Calculated properties

Formula & Case & Method & Remark & Result \\
\hline
interstitial H in a stack of amorphous Al2O3 between TiN(001) electrodes with 5.2 more O per nm² & 8.4 Å from the electrode's outer plane at interface 1, in the amorphous Al2O3, 8.6×10¹³ per cm² & DFT-r2SCAN & one site in one model & charge state at the electrode's Fermi level 1 e; number of Bader electrons that the electrode gains from the defect 0.37; Bader charge of the H atom 0.62 e; length of the H atom's shortest bond, to O 0.980 Å \\
SiO$_{2}$(101) (α-cristobalite, single SiOH: 4.9 nm⁻²) & B atom (bonded to 3 Br, and to O of the surface) of intact adsorbed BBr3, coverage 0.61 per nm² & r2SCAN ΔSCF on r2SCAN+rVV10 geometries & its lab check passed, but had no case like this & core-level B 1s binding energy (from the vacuum level of the adsorbate-free surface, calibrated to one measured line) 198.45 eV \\
gas-phase oxidative addition of HCl to Ru(CO)$_{4}$ to form RuHCl(CO)$_{4}$ & - & ωB97X-D3(BJ) & - & Cl-H distance (broken bond, in the product) 2.83 Å; Cl-H Mayer bond order (broken bond, in the product) 0.00; Ru-Cl distance (new bond in the product) 2.40 Å; Ru-Cl Mayer bond order (new bond in the product) 0.81; Ru-H distance (new bond in the product) 1.61 Å; Ru-H Mayer bond order (new bond in the product) 0.84 \\
reaction of adsorbed Si$_{2}$H$_{6}$ with adsorbed F to give adsorbed SiH$_{3}$SiH$_{2}$ and HF on the Si-terminated hexagonal MoSi$_{2}$(10-11) surface & - & rev-vdW-DF2 & not checked against measurements; a bond is so stretched that an adsorbate may be little more than its pieces & reaction energy (each species adsorbed separately) 0.28 eV \\
a-In-Zn-O (cation ratio In:Zn = 1:5) & O atom (bonded to 4 Zn; 3.13 Å from the defect) at an O vacancy (charge +2; the missing O was bonded to 4 Zn; nearest metals Zn at 1.9 Å, Zn at 2.0 Å, Zn at 2.1 Å, Zn at 2.5 Å and Zn at 2.9 Å) & DFT-r2SCAN & not checked against measurements; a learned potential made the glass; without the cell's charged background, about 0.2 eV higher per unit of positive charge; with the core hole its sign may differ & initial-state O 1s binding-energy shift (relative to its element's mean in the defect-free film) 0.20 eV; initial-state O 1s binding-energy shift (relative to the same atom without the defect) 0.10 eV \\
isolated neutral H–Cs diatomic system & lowest electronic state found, classical scattering by the repulsive part of the potential, by centre-of-mass energy & scalar-relativistic MP2 & not checked against measurements & momentum-transfer cross section (at 100 eV) 1.40 Å²; momentum-transfer cross section (at 300 eV) 0.620 Å² \\
isolated neutral Be–W diatomic system & lowest electronic state found, spin-unrestricted & scalar-relativistic r2SCAN & - & net number of unpaired spins (0.7 Å apart) 2; net number of unpaired spins (0.8 Å apart) 2; net number of unpaired spins (0.9 Å apart) 2; net number of unpaired spins (1 Å apart) 2; net number of unpaired spins (1.1 Å apart) 2; net number of unpaired spins (1.2 Å apart) 2 \\
dissociative electron attachment to gas-phase MoF$_{5}$(SH) yielding F⁻ and MoF$_{4}$(SH) & - & B2GP-PLYP-D3(BJ)//ωB97X-D3(BJ) & not checked against measurements & thermochemical threshold energy at 0 K -0.22 eV \\
acac loss from adsorbed MoO$_{2}$(acac), giving MoO$_{2}$* + acac*, on Mo(321) & acac: acetylacetonate & rev-vdW-DF2 & this method puts whole depositions too far uphill & reaction energy (each species adsorbed separately) -0.82 eV \\
cation-deficient wurtzite Zn$_{0.67}$Mg$_{0.33}$O with 2.08% of cation sites vacant to compensate Ge on 2.08% of cation sites & stress-free, one quasi-random Zn30Mg16GeO48 cell, lowest unconstrained path found for polarization reversal in 48 formula units & r2SCAN+rVV10 & - & volume per cation site (at the transition state) 22.55 Å³; c/a ratio (at the transition state) 1.347; calculated band gap (at the transition state) 1.89 eV \\
amorphous TiO2 with 4.1 OH per nm², carrying the product of O-H* + Ru(EtCp)2 → O-Ru(EtCp)* + EtCpH & reaction Ru(EtCp)* + H2 → RuH(EtCp)* + H* (with that H on an atom that held the fragment), 1.46 nm² cell & optB88-vdW//r2SCAN+rVV10 & not checked against measurements; includes a rearrangement of the surface; one patch of a glass that a learned potential made; the adsorbed molecule has a nearly broken bond & activation barrier (from the adsorbed state) 0.64 eV \\
Si dangling bond (backed by two Si and one O) with added SH near the interface of HfO2 on Si(001) & 0.5 Å into the Si from interface 1, the upper (001) face of Si against HfO2 & DFT-r2SCAN & one site in one model; shallow levels aren't counted; a lower structure may be missing; the passivant also bonds to other atoms & stable charge across the gap of Si 0.00 e \\